First-principles data

crystal; case; method; remark; ΔE_seg for the lowest-energy segregation site, bulk RuAl substitutional reference (negative = attractive) [eV]
Ti-for-Al substitution at the Σ5 (210)[001] symmetric tilt grain boundary in RuAl of CsCl type; 1 solute atom per 1.19 nm²; RPBE; not checked against measurements; -0.01